Computed values

tetragonal Co3Al3Pt2Ir4 (I4/mmm, #139) / r2SCAN (remark: doubtful: it relaxed to a cell whose proportions differ from the given one's by over 8%) / DOS within ~0.4 eV of E_F 0.689 states/eV per atom / spin polarisation near the Fermi level -32.93 % / VRH shear modulus G 69.61 GPa / polycrystalline Young's modulus (Hill) 190.0 GPa / highest Γ-point phonon frequency of the simulation cell 337.9 1/cm / maximum spin magnetic moment on a single atom 2.147 Bohr magnetons
hexagonal Al2Cu3Y (P6/mmm, #191), neutral Y-on-Al antisite, 54-atom cell / HSE06 / DOS within ~0.4 eV of E_F 0.348 states/eV per atom
hexagonal PdPtLa2P2 (P-6m2, #187), As atom occupying a P lattice site (next to 3 Pd), 1 in 8 / MGGAC / DOS within ~0.4 eV of E_F 0.376 states/eV per atom
monoclinic NiW9Si6 (C2, #5) / HSE06 / DOS within ~0.4 eV of E_F 0.334 states/eV per atom
monoclinic In4Ba4As3P (Pm, #6) / rMS-RPBEl / DOS within ~0.4 eV of E_F 0.196 states/eV per atom
π-phase Al9FeMg3Si5, Cd atom occupying an Al lattice site (3-fold site), 1 in 18 / r2SCAN / DOS within ~0.4 eV of E_F 0.201 states/eV per atom
hexagonal Pt2Si3 (P6_3/mmc, #194), Pb atom occupying a Pt lattice site, 25% Pb / OFR2 / DOS within ~0.4 eV of E_F 0.301 states/eV per atom
hexagonal niobium diboride, Y atom occupying a Nb lattice site, 12.5% Y / LDA / DOS within ~0.4 eV of E_F 0.305 states/eV per atom
tetragonal Al10Cu2Pt3 (I4/mmm, #139), neutral Al-on-Pt antisite (site 1 of 2), 30-atom cell / HSE03 / DOS within ~0.4 eV of E_F 0.295 states/eV per atom
Ta3NbPt8 (Immm) / PBEsol / DOS within ~0.4 eV of E_F 0.420 states/eV per atom / highest Γ-point phonon frequency of the simulation cell 195.9 1/cm
trigonal W3NbS5Te3 (P3m1, #156), As atom occupying a S lattice site (site 3 of 5), 1 in 15 / rev-vdW-DF2 (remark: doubtful) / DOS within ~0.4 eV of E_F 0.407 states/eV per atom
orthorhombic RuZr4N2 (Cmcm, #63), Sc atom occupying a Zr lattice site (next to 2 N and 2 Ru), 1 in 16 / HSE06 / DOS within ~0.4 eV of E_F 0.344 states/eV per atom
NaCd4As3 (R-3m), Bi substituting for Cd (4-fold site), 1 in 16 / r²SCAN+D3(BJ) / DOS within ~0.4 eV of E_F 0.144 states/eV per atom
triclinic Pd2F5 (P-1, #2), S atom occupying a F lattice site (site 2 of 3), 1 in 20 / PBEsol / DOS within ~0.4 eV of E_F 0.534 states/eV per atom
hexagonal Nb2SSe3 (P-6m2, #187), neutral N interstitial, 36-atom cell / TM / DOS within ~0.4 eV of E_F 0.605 states/eV per atom
orthorhombic ReMoW2S8 (Imm2, #44), neutral Re-on-W antisite, 24-atom cell / HISS (remark: doubtful: the cells may differ in a second way, such as a distortion that only some of them made, so their differences needn't come from the stated change) / DOS within ~0.4 eV of E_F 0.225 states/eV per atom
hexagonal Pt3Mo (P6_3/mmc, #194) / optB88-vdW / DOS within ~0.4 eV of E_F 0.828 states/eV per atom
FeGe2 (I4/mcm), Li substituting for Ge, 1 in 16 / r2SCAN / DOS within ~0.4 eV of E_F 0.404 states/eV per atom / spin polarisation near the Fermi level -12.32 % / net spin magnetic moment per cell 14.1 Bohr magnetons / maximum spin magnetic moment on a single atom 2.167 Bohr magnetons
orthorhombic AlPt4Sc2Ge (Amm2, #38), neutral Al-on-Pt antisite (next to 2 Al, 1 Ge, 4 Pt and 4 Sc), 24-atom cell / HSE06 / DOS within ~0.4 eV of E_F 0.242 states/eV per atom
monoclinic VTi3Hf2N6 (Pm, #6), B atom occupying a N lattice site (next to 2 Hf, 2 Ti and 2 V), 1 in 12 / PBEsol / DOS within ~0.4 eV of E_F 0.435 states/eV per atom / net spin magnetic moment per cell 0.000 Bohr magnetons / maximum spin magnetic moment on a single atom 0.000 Bohr magnetons
hexagonal ZnTa4C2P (P-6m2, #187), In atom occupying a Zn lattice site, 1 in 4 / r2SCAN / DOS within ~0.4 eV of E_F 0.318 states/eV per atom
hexagonal NbZr3C2N2 (P-6m2, #187), Sb atom occupying a Nb lattice site, 1 in 4 / HISS / DOS within ~0.4 eV of E_F 0.246 states/eV per atom
orthorhombic Ni6Au2Pd3Mn (Pmm2, #25) / PBEsol (remark: doubtful) / DOS within ~0.4 eV of E_F 1.416 states/eV per atom / maximum spin magnetic moment on a single atom 3.327 Bohr magnetons / formation energy referenced to the Pmm2 phases of MnPd5Ni6 and MnAu5Ni6 1.304 meV/atom
orthorhombic Sc5Si2Bi (Fmmm, #69), Sb atom occupying a Si lattice site, 1 in 8 / HISS / DOS within ~0.4 eV of E_F 0.765 states/eV per atom